| Formula | Space group | Method | Result |
|---|---|---|---|
| K2PuF7 | C2/c | r²SCAN+U | mean Bader charge (K) 0.91 e; mean Bader charge (Pu) 3.02 e; mean Bader charge (F) -0.69 e |
| LaNiSb | P63mc | r²SCAN | elastic constant (C11) 142 GPa; elastic constant (C12) 90.0 GPa; elastic constant (C13) 57.4 GPa; elastic constant (C33) 107 GPa; elastic constant (C44) 44.5 GPa |